{"formula": "amorphous form of InGaZnO4", "case": "Zn atom (bonded to 5 O; 3.93 Å from the defect) at an O vacancy holding two H (charge +2; as one H on metal and a hydroxyl; the missing O was bonded to 1 In and 2 Ga; nearest metals Ga at 1.9 Å, Ga at 2.1 Å, In at 2.3 Å, Zn at 2.9 Å and Zn at 3.1 Å)", "xc": "r²SCAN", "remark": "such values missed their lab check; a learned potential made the glass; includes a lasting rearrangement of the glass", "C_Q (e²qQ/h) of ⁶⁷Zn [MHz]": 18.7, "EFG tensor asymmetry": 0.53}
{"formula": "amorphous In-Ga-Zn-O (In:Ga:Zn = 2:1:1)", "case": "Zn atom (bonded to 3 O; 3.62 Å from the defect) at an O vacancy holding one H (charge +1; as H on metal; the missing O was bonded to 3 In and 1 Zn; nearest metals Zn at 1.9 Å, In at 2.1 Å, In at 2.5 Å, In at 2.6 Å and Zn at 3.5 Å)", "xc": "HSE06 on r2SCAN geometries", "remark": "such values missed their lab check; a learned potential made the glass", "C_Q (e²qQ/h) of ⁶⁷Zn [MHz]": 57.8}
{"formula": "amorphous In-Ga-Zn-O (In:Ga:Zn = 1:1:4)", "case": "Zn atom (bonded to 4 O; to 5 O without the defect; 2.30 Å from the defect) at interstitial H (charge +1; as a hydroxyl; nearest metals Zn at 2.3 Å, Ga at 2.5 Å, Zn at 2.5 Å, In at 2.6 Å and Zn at 2.9 Å)", "xc": "LAK on r2SCAN geometries", "remark": "such values missed their lab check; a learned potential made the glass; includes a lasting rearrangement of the glass", "C_Q (e²qQ/h) of ⁶⁷Zn [MHz]": 19.6}
{"formula": "amorphous In-Ga-Zn-O (In:Ga:Zn = 1:3:6)", "case": "Zn atom (bonded to 4 O; 3.68 Å from the defect) (the higher in coupling of 2 such) at an O vacancy holding one H (charge -1; as H on metal; the missing O was bonded to 1 Ga and 3 Zn; nearest metals Zn at 1.4 Å, Zn at 1.4 Å, Zn at 1.6 Å, Zn at 3.4 Å and Zn at 3.4 Å)", "xc": "HSE06 on r2SCAN geometries", "remark": "such values missed their lab check; a learned potential made the glass; metals trap two of the electrons, and in HSE06 such forms are almost never as stable as charge +1", "C_Q (e²qQ/h) of ⁶⁷Zn [MHz]": 33.6}
{"formula": "amorphous Ga-Zn mixed oxide with a molar Ga-to-Zn ratio of 1:5", "case": "Zn atom (bonded to 4 O; 3.74 Å from the defect) at an O vacancy (charge +2; the missing O was bonded to 4 Zn; nearest metals Zn at 2.4 Å, Zn at 2.5 Å, Zn at 2.5 Å, Zn at 2.7 Å and Zn at 3.6 Å)", "xc": "r²SCAN", "remark": "such values missed their lab check; a learned potential made the glass", "C_Q (e²qQ/h) of ⁶⁷Zn [MHz]": -23.6, "EFG tensor asymmetry": 0.86}
{"formula": "amorphous In-Ga-Zn-O (In:Ga:Zn = 1:1:2)", "case": "Zn atom (neighbours O at 1.91, 1.94 and 2.04 Å; H at 1.68 Å; nearest metal Zn at 2.72 Å; 1.68 Å from the defect) at an O vacancy holding one H (charge +1; as H on metal; the missing O was bonded to 1 In, 1 Ga and 2 Zn; nearest metals Zn at 2.0 Å, Zn at 2.0 Å, In at 2.2 Å, Ga at 2.5 Å and Zn at 3.4 Å)", "xc": "LAK on r2SCAN geometries", "remark": "such values missed their lab check; a learned potential made the glass", "C_Q (e²qQ/h) of ⁶⁷Zn [MHz]": 20.2, "EFG tensor asymmetry": 0.38}
{"formula": "amorphous In-Ga-Zn-O (In:Ga:Zn = 1:2:1)", "case": "Zn atom (bonded to 4 O; 3.50 Å from the defect) at an O vacancy (charge +2; the missing O was bonded to 3 Ga; nearest metals Ga at 2.5 Å, Ga at 2.6 Å, Ga at 2.8 Å, Zn at 3.5 Å and Ga at 3.6 Å)", "xc": "r²SCAN", "remark": "such values missed their lab check; a learned potential made the glass; includes a lasting rearrangement of the glass; the sign means little, as η is near 1", "C_Q (e²qQ/h) of ⁶⁷Zn [MHz]": -12.7, "EFG tensor asymmetry": 0.93}